Compound  Symmetry  Functional  Remark  Result
hexagonal GdSi₂  P6/mmm  r2SCAN  -  colour CIELAB (L*) 84; colour CIELAB (a*) 1; colour CIELAB (b*) 3; colour CIELAB (C*) 3
hexagonal RbAg₅S₃  P6̄2c  r2SCAN  -  mean Bader charge (Rb) 0.82 e; mean Bader charge (Ag) 0.31 e; mean Bader charge (S) -0.79 e
orthorhombic Ni₂AlSi₃  C222₁  r2SCAN  -  nearest neighbours (Ni–Al) 2.37 Å; nearest neighbours (Ni–Si) 2.37 Å
tetragonal LaAuIn₅  P4/mmm  r2SCAN  -  states at Fermi level with spin-orbit coupling 0.38 per eV per atom
orthorhombic La₄CoIr  Cmmm  r2SCAN  -  plasma frequency 2.78 eV; rms Fermi velocity 3.54 ×10⁵ m/s; resistivity times mean free path 23.7 ×10⁻¹⁶ Ω m²; lowest plasma frequency 2.50 eV; highest plasma frequency 2.93 eV; resistivity times mean free path along best axis 21.0 ×10⁻¹⁶ Ω m²
orthorhombic Sc₄PtGa₃  Pmm2  r2SCAN  -  electrons per atom (filled shells, Sc 3d) 1.8; band centre from the Fermi level (filled shells, Sc 3d) -1.79 eV; electrons per atom (filled shells, Pt 5d) 8.9; band centre from the Fermi level (filled shells, Pt 5d) -3.76 eV; electrons per atom (filled shells, Ga 4s) 1.2; band centre from the Fermi level (filled shells, Ga 4s) -6.56 eV
rhombohedral Y₄Pt₃Ag  R3̄m  r2SCAN  -  formation energy -1.05 eV per atom
trigonal Ba₃Zn₂In₂Sn₄  P3̄m1  HSE06  -  calculated band gap 0.00 eV
Hf6IrTe2  P-62m  r2SCAN  -  reflectance (450 nm) 51 %; reflectance (550 nm) 52 %; reflectance (633 nm) 57 %; reflectance (650 nm) 58 %
orthorhombic LuNiGe₂  Immm  r2SCAN  -  permittivity at 633 nm (ε1) 4.5; permittivity at 633 nm (ε2) 20
Pt7Ag6  R-3m  r2SCAN  -  permittivity at 633 nm (ε1) -9.5; permittivity at 633 nm (ε2) 20
Ag2HgSI2  Cmc21  r²SCAN+rVV10 shifted to the HSE06 gap  -  refractive index at long wavelengths 2.32; electronic permittivity 5.40; refractive index at 589 nm 2.49; birefringence at long wavelengths 0.133; birefringence at 589 nm 0.160; onset of direct absorption at 1 per μm 2.52 eV
orthorhombic CeErSe₃  Cmcm  HSE06  4f levels left out  calculated band gap 1.04 eV
hexagonal Ho₃Rh₉Sn₃Si₂  P6̄2m  r2SCAN  -  mean interband ε2 from 800 to 2500 nm 39
tetragonal LaNiPN  P4/nmm  r2SCAN  -  colour CIELAB (L*) 60; colour CIELAB (a*) -2; colour CIELAB (b*) -6; colour CIELAB (C*) 7
monoclinic Pd₆Cu₂Sb  C2/m  r2SCAN  -  colour CIELAB (L*) 82; colour CIELAB (a*) 1; colour CIELAB (b*) 8; colour CIELAB (C*) 8
monoclinic Fe₂Ni₆Ge  C2/m  r2SCAN  -  states at the Fermi level per eV per atom of its element (Fe 3d) 0.59; states at the Fermi level per eV per atom of its element (Ni 3d) 0.72; states at the Fermi level per eV per atom of its element (Ge 4s) 0.061; states at the Fermi level per eV per atom of its element (Ge 4p) 0.27
orthorhombic LaSc₅Zn₆  Immm  r2SCAN  -  formation energy -0.34 eV per atom
rhombohedral ZrTiC₂  R3̄m  r2SCAN  -  states at the Fermi level 0.13 per eV per atom
Cu6CrO8  Pm-3  r²SCAN+U  -  calculated least direct gap 1.21 eV
monoclinic C₁₄H₁₂BClN₂O₂  C2/m  r²SCAN+rVV10  -  electrons per atom (filled shells, O 2p) 4.9; band centre from the valence band top (filled shells, O 2p) -3.30 eV; electrons per atom (filled shells, N 2p) 3.6; band centre from the valence band top (filled shells, N 2p) -3.62 eV; electrons per atom (filled shells, Cl 3p) 5.1; band centre from the valence band top (filled shells, Cl 3p) -2.72 eV
monoclinic TiOS  P2₁/m  r²SCAN+rVV10  -  hole density of states mass 1.2 m_e; effective density of valence states at 300 K 3.4e+19 per cm³; distance to the next valence band 0.63 eV
SrCaGe2  Pmc21  r2SCAN  -  unscreened plasma energy of free electrons 2.19 eV; least unscreened plasma energy over polarisations 1.74 eV; lowest plasmon 12.46 eV; sunlight absorbed by an opaque piece 61 %; daylight through a 10 nm film 23 %; width of hyperbolic range 0.00 eV
BaLuCuS3  Cmcm  r2SCAN  -  band centre from the valence band top (filled shells, Cu 3d) -1.87 eV; electrons per atom (filled shells, S 3p) 5.0; band centre from the valence band top (filled shells, S 3p) -3.01 eV